DFT results

Calculations on an unsupported 6-cation-layer ZrO2 (110) slab cleaved from the tetragonal P42/nmc phase (indexed on a 3.6 × 3.6 × 5.2 Å cell, at -3% biaxial strain, bare) with HSE06 on r2SCAN+rVV10 geometries (remark: not checked against measurements; it may have no barrier to the lower form; only metastable; the k-mesh can miss a band edge) yield an E_vac − E_VBM averaged over both surfaces of 8.59 eV, an electron affinity averaged over both surfaces of 3.50 eV and a theoretical band gap Eg (counting any surface states) of 5.09 eV.
Calculations on an unsupported 5-cation-layer Hf0.5Zr0.5O2 (101) slab cleaved from the tetragonal P42/nmc phase (indexed on a 3.6 × 3.6 × 5.2 Å cell, Hf and Zr in alternate planes, with 1 × (O added as a peroxide) on each face per 45 Å² cell) with r2SCAN+rVV10 (remark: not checked against measurements; the k-mesh can miss a band edge) yield an E_vac − E_VBM averaged over both surfaces of 6.83 eV, an electron affinity averaged over both surfaces of 3.42 eV and a theoretical band gap Eg (counting any surface states) of 3.42 eV.
With HSE06 on r2SCAN+rVV10 geometries, we obtain for a freestanding HfO2 membrane with (010) faces and 6 cation layers, derived from the polar oIII polymorph (Pca2_1) (polar axis c, 2×1 cell, bare) (remark: this method missed its lab check; the k-mesh can miss a band edge) an ionisation energy from the bulk band edge (face with the higher vacuum level) of 9.38 eV and an IE from the bulk valence band edge (lower-E_vac face) of 9.35 eV.